Simulation summary

Calculations on WO₂ in Pbcn with DFT (r2SCAN) yield a mean density of states in a window of roughly ±0.4 eV centred on E_F of 0.247 states/eV per atom.
With SCAN+rVV10, we obtain for RhCaAs in P2₁3 (at 4 GPa) a mean density of states in a window of roughly ±0.4 eV centred on E_F of 0.283 states/eV per atom.
Calculations on Ni3Pt5Si4 in C2 with LAK yield a mean density of states in a window of roughly ±0.4 eV centred on E_F of 0.365 states/eV per atom.
With SOGGA, we obtain for Co3Pt8 in C2/m (on the lattice of Co3Ni8) a mean density of states in a window of roughly ±0.4 eV centred on E_F of 1.064 states/eV per atom, a spin polarisation near the Fermi level of -2.71 % and a maximum site-projected spin moment of 1.189 μ_B.
Calculations on Au₂ZnRh₂Y₃ in Ama2 (+1.5% shear strain between [100] and [001]) with DFT-PBEsol yield a mean density of states in a window of roughly ±0.4 eV centred on E_F of 0.604 states/eV per atom, an E_strain of 0.645 meV per atom and a shear stress component of 0.692 GPa.
With hybrid DFT (HSE06), we obtain for GaAuCa in Pnma a mean density of states in a window of roughly ±0.4 eV centred on E_F of 0.361 states/eV per atom.
With TM, we obtain for Au6In5 in C2/m (-3% uniaxial strain along [100]) (remark: doubtful: it relaxed to a cell whose proportions differ from the given one's by over 8%) a mean density of states in a window of roughly ±0.4 eV centred on E_F of 0.315 states/eV per atom, an E_strain of 4.013 meV per atom and an applied uniaxial stress (σ > 0 for tension) of -2.079 GPa.
In experiments on Fe (γ, Fm-3m), the ordered moment is 0.7 μB (for Fe, neutron diffraction). Calculations on Fe in Fm3̄m (spins up-up-down-down) with DFT-PBEsol yield a mean density of states in a window of roughly ±0.4 eV centred on E_F of 1.353 states/eV per atom, a maximum site-projected spin moment of 1.238 μ_B and an energy relative to the FM-initialized state of -25.33 meV per Fe atom.
As measured, AlMn (τ, P4/mmm) has an ordered moment of 1.94 μB (for Mn). With DFT-PBEsol, we obtain for AlMn in P4/mmm (spins up-up-down) a mean density of states in a window of roughly ±0.4 eV centred on E_F of 0.760 states/eV per atom, a spin polarisation near the Fermi level of 2.09 %, a maximum site-projected spin moment of 2.535 μ_B and an E − E(FM start) of 105.7 meV per Mn atom.
Calculations on Sn₂AuNi₃ in P6/mmm (P6/mmm order with 67% unlike pairs) with hybrid DFT (HSE06) yield a mean density of states in a window of roughly ±0.4 eV centred on E_F of 0.420 states/eV per atom.
Calculations on ordered In₁.₂₅Al₀.₇₅NAs in R3m (on the lattice of Ga5Al3N4As4) with DFT-PBEsol yield a mean density of states in a window of roughly ±0.4 eV centred on E_F of 0.113 states/eV per atom.
Calculations on CSe₂ in P3̄m1 with rVV10 yield a mean density of states in a window of roughly ±0.4 eV centred on E_F of 0.623 states/eV per atom and a ΔE (vs. P42/mnm phase) of 710.7 meV per atom.
Calculations on Ta2WVS8 in Imm2 (at 1 GPa) with r²SCAN+rVV10 yield a mean density of states in a window of roughly ±0.4 eV centred on E_F of 0.515 states/eV per atom.
With DFT (r2SCAN), we obtain for La2FeHgO6 in R-3 (R-3 order with 57% unlike pairs) (remark: doubtful: the cells may be in different spin or electronic states, so their differences needn't come from the stated change) a mean density of states in a window of roughly ±0.4 eV centred on E_F of 0.362 states/eV per atom, a spin polarisation near the Fermi level of -43.09 % and a maximum site-projected spin moment of 2.322 μ_B.
With mBEEF, we obtain for CrBi3Se6S2 in C2/m a mean density of states in a window of roughly ±0.4 eV centred on E_F of 0.503 states/eV per atom, a spin polarisation near the Fermi level of 14.97 % and a maximum site-projected spin moment of 2.930 μ_B.
With SG4, we obtain for In₁₂NiCo₃ in Amm2 (at 3 GPa) a mean density of states in a window of roughly ±0.4 eV centred on E_F of 0.431 states/eV per atom.
With r²SCAN+SOC, we obtain for ordered Hf₁.₅Ti₀.₅BiAs in P3̄m1 (P-3m1 order with 0% unlike pairs) a mean density of states in a window of roughly ±0.4 eV centred on E_F of 0.340 states/eV per atom.
With DFT (LDA), we obtain for Sn₄NbS₆Se₄ in P3m1 (+3.6% shear strain between [11-20] and [1-100]) a mean density of states in a window of roughly ±0.4 eV centred on E_F of 0.199 states/eV per atom.
With DFT-PBEsol, we obtain for Sn₂CdPbTe₄ in Imma a mean density of states in a window of roughly ±0.4 eV centred on E_F of 0.230 states/eV per atom.
Calculations on NbV₅Ta in P1̄ (at 5 GPa) with DFT (r2SCAN) yield a mean density of states in a window of roughly ±0.4 eV centred on E_F of 1.415 states/eV per atom.
With DFT-PBEsol, we obtain for Li₂Pt₂La₄In₇Mg in P1 a mean density of states in a window of roughly ±0.4 eV centred on E_F of 0.628 states/eV per atom.
Calculations on MoNbAs₄ in P2/m with HSE12s yield a mean density of states in a window of roughly ±0.4 eV centred on E_F of 0.250 states/eV per atom.
Calculations on SnReTeS₂Se in Cm (+3% biaxial strain in the (010) plane, other dimensions held) with DFT (r2SCAN) yield a mean density of states in a window of roughly ±0.4 eV centred on E_F of 0.375 states/eV per atom, an E_strain of 9.448 meV per atom and a mean in-plane stress (negative in compression) of 1.822 GPa.
Calculations on Au₆TiZr₂Hf₃ in Cmm2 with MVS yield a mean density of states in a window of roughly ±0.4 eV centred on E_F of 0.456 states/eV per atom.
With DFT-PBEsol, we obtain for RhIrMn₃Se₈ in Cm (at 2 GPa) (remark: not the ground state) a mean density of states in a window of roughly ±0.4 eV centred on E_F of 0.583 states/eV per atom, a spin polarisation near the Fermi level of 6.29 % and a maximum site-projected spin moment of 3.590 μ_B.
Calculations on Nb₃HfO₈ in R3̄m with DFT-PBEsol yield a mean density of states in a window of roughly ±0.4 eV centred on E_F of 0.638 states/eV per atom.
With BLYP, we obtain for Ni₄In in Immm (spins ferromagnetic) a mean density of states in a window of roughly ±0.4 eV centred on E_F of 1.240 states/eV per atom, a spin polarisation near the Fermi level of -35.63 % and a maximum site-projected spin moment of 0.456 μ_B.
Calculations on Mo₃SnSe₆Te₂ in P3m1 (at 4.5 GPa) with mBEEF yield a mean density of states in a window of roughly ±0.4 eV centred on E_F of 0.556 states/eV per atom.
With vdW-DF-C09, we obtain for Ga₃PdSr₂ in Fmmm a mean density of states in a window of roughly ±0.4 eV centred on E_F of 0.635 states/eV per atom.
With DFT-PBEsol, we obtain for ordered Pt₂AuIn₀.₅Ga₀.₅ in P4/mmm a mean density of states in a window of roughly ±0.4 eV centred on E_F of 0.309 states/eV per atom.
Calculations on Mg₂Li₉GeO₃ in P3̄m1 with DFT-PBEsol yield a mean density of states in a window of roughly ±0.4 eV centred on E_F of 0.160 states/eV per atom.
With DFT-PBEsol, we obtain for Co₂CrMn₅Mo₄ in C2/m a mean density of states in a window of roughly ±0.4 eV centred on E_F of 1.139 states/eV per atom, a Hill-averaged shear modulus G_H of 144.6 GPa, a polycrystalline Young's modulus (Hill) of 374.1 GPa, a VRH Poisson's ratio of 0.293, an isotropic aggregate V_P of 7.179 km s⁻¹ and a polycrystalline shear wave velocity of 3.882 km s⁻¹.